perovskite yttrium scandate (001), t_film = 10.8 Å
functional: r2SCAN+D3(BJ)
surface energy: 1.79 J/m²